Q: What does r2SCAN+rVV10 give for layered hexagonal (held flat) GaN with Gd on 8.33% of the cation sites (clamped to the wurtzite phase's (0001) plane at +3% biaxial strain, one quasi-random Ga44Gd4N48 cell) (remark: not checked against measurements)?
A: The lattice constant a is 3.332 Å and the c is 4.817 Å.

Q: What does ωB97M-V//ωB97X-D3(BJ) give for the gas-phase dissociation InMe2(OH)⁻ → InMe2⁻ + OH (remark: not checked against measurements)?
A: The reaction energy for dissociation at 0 K is 3.16 eV.

Q: What does transition-state theory on r2SCAN+rVV10 give for the reaction RuO4 → RuO3* + O* at a full inhibitor layer of acetic acid (bound by AcOH → C2H3O2* + ½ H2; 6.7 per nm²), less one molecule per cell, on bare Cu(111) (1.48 nm² cell, gas at 10 Pa) (remark: not checked against measurements; the inhibitors move aside, over an unknown barrier; the product can fall back, so it assumes a further step that takes 1 s; with estimated vibrations)?
A: The common logarithm of the net per-site reaction rate in s⁻¹ at 150 °C, competition from other reactions ignored is -7.1, the common logarithm of the net per-site reaction rate in s⁻¹ at 250 °C, competition from other reactions ignored is -5.6 and the common logarithm of the net per-site reaction rate in s⁻¹ at 350 °C, competition from other reactions ignored is -4.6.

Q: What does r2SCAN+rVV10//rev-vdW-DF2 give for CHC on Ir(211) (1.09 nm² cell)?
A: The average formation energy per adsorbate at a coverage of 8.2 nm⁻², relative to gas-phase CH₄ and H₂ is 2.76 eV and the average formation energy per adsorbate at a coverage of 9.1 nm⁻², relative to gas-phase CH₄ and H₂ is 2.93 eV.

Q: What does PBEsol on HSE06 geometries give for a pair made of a substitutional gold impurity and carbon in an interstitial position in diamond cubic silicon in Fd3̄m (charge 0, spin 3/2, about Cs symmetry) (remark: a state with opposed spins is lower; the ground state is unsure; not a gapped ground state in this method)?
A: The combined contribution of all gold atoms to the net spin magnetisation is 0.24 electrons, the combined contribution of all carbon atoms to the net spin magnetisation is 0.44 electrons and the combined contribution of all silicon atoms to the net spin magnetisation is 2.32 electrons.

Q: What does PBE0-D3(BJ)//ωB97X-D3(BJ) give for the gas-phase ion-pair dissociation e⁻ + GaCl₂ → GaCl⁺ + Cl⁻ + e⁻ (remark: not checked against measurements)?
A: The thermodynamic threshold energy at 0 K is 8.40 eV.

Task: estimate the RPBE//rev-vdW-DF2 result for C₂H₄ adsorbed at the (011) face of PtSi with Si termination (axis convention b < a < c) (remark: the same calculation in rev-vdW-DF2 missed its lab check on binding energies).
Answer: harmonic-oscillator adsorption free energy at 10 Pa, 200 °C -0.03 eV, harmonic-oscillator adsorption free energy at 10 Pa, 300 °C 0.23 eV and harmonic-oscillator adsorption free energy at 10 Pa, 400 °C 0.48 eV

Q: What does DFT (LDA) give for w-Al₀.₇₅Sc₀.₂₅N:In with In at 2.08% of cation sites (stress-free, one quasi-random Al35Sc12InN48 cell)?
A: The clamped static relative permittivity perpendicular to the c axis is 9.48 and the c-axis static dielectric constant, strain-clamped is 12.51.

Q: What does DD-r2SCAN give for phosphorus on the oxygen site in alpha-quartz silicon dioxide in P3₂21 (in its lowest form at each charge) (remark: the spin is unsure; not checked against measurements)?
A: The trace of the relaxation volume tensor for q = +1, E_F at the VBM is 21.5 Å^3 and the ΔV_rel (q = +1, E_F = E_C) is 42.2 Å^3.

Q: What does PBE0-D3(BJ)//ωB97X-D3(BJ) give for the gas-phase dissociative electron attachment e⁻ + MoF3Cl → MoF2Cl + F⁻ (remark: not checked against measurements)?
A: The thermodynamic threshold energy at 0 K is 1.28 eV.

Q: What does harmonic transition-state theory on rev-vdW-DF2 give for AlF + H → Al + HF (all species adsorbed on Al-terminated RuAl(100)) (remark: this method missed its lab check on barriers; a lower path, on which other bonds change too, may exist; a lower minimum lies just before the saddle)?
A: The log10 of the forward rate coefficient in s⁻¹ per surface site at 200 °C, for unit coverages of the reactants is -11.9, the log10 of the forward rate coefficient in s⁻¹ per surface site at 300 °C, for unit coverages of the reactants is -7.5 and the log10 of the forward rate coefficient in s⁻¹ per surface site at 400 °C, for unit coverages of the reactants is -4.3.

Q: What does hybrid DFT (HSE06) give for SrPd₅ in P6/mmm (r2SCAN structure)?
A: The Fermi velocity averaged over the Fermi surface is 5.72 ×10⁵ m/s.